[r2SCAN] amorphous indium-zinc oxide (2:1 In:Zn), O atom (bonded to 3 In and 1 Zn; 3.92 Å from the defect) at interstitial H (charge +1; as a hydroxyl; nearest metals Zn at 2.4 Å, In at 2.6 Å, In at 2.7 Å, In at 2.7 Å and Zn at 3.0 Å) (remark: not checked against measurements; a learned potential made the glass; includes a lasting rearrangement of the glass; without the cell's charged background, about 0.2 eV higher per unit of positive charge; with the core hole its sign may differ): O 1s binding energy shift in the initial-state approximation, relative to the O mean in the pristine film = 0.42 eV, initial-state O 1s core-level shift (CLS) from the same atom's binding energy in the pristine structure = 0.17 eV